First-principles data

r2SCAN+rVV10 gives BiCoC3O3 (space group I41/amd) a formation enthalpy of -0.6 eV atom⁻¹.

r2SCAN gives orthorhombic Mn5Ga3 intermetallic (space group Cmmm) a formation enthalpy of -0.2 eV atom⁻¹.

r2SCAN predicts that orthorhombic Ti3SiN (space group Cmcm) has a formation enthalpy of -1.3 eV atom⁻¹.

PBE0 predicts that Ba15SnO4F24 (space group Cm) has a formation enthalpy of -3.7 eV atom⁻¹.